Calculated properties

According to r2SCAN molecular dynamics, the recoil ejection of Mo from the surface of initially clean Mo(110) with 3.6 N atoms added per nm² (outward normal kick of 11.49 eV, Mo site with 10 Mo-Mo and 1 Mo-N bonds to the surface, 1.08 Å down from the uppermost atom, 0.84 nm² surface cell at 0 K, one trajectory) has a vertical rise Δz of Mo at 10.65 fs of 0.50 Å, a vertical rise Δz of Mo at 22.99 fs of 1.04 Å, a vertical rise Δz of Mo at 36.33 fs of 1.57 Å, a vertical rise Δz of Mo at 48.32 fs of 2.02 Å, a vertical rise Δz of Mo at 64.24 fs of 2.55 Å and a vertical rise Δz of Mo at 81.08 fs of 3.04 Å.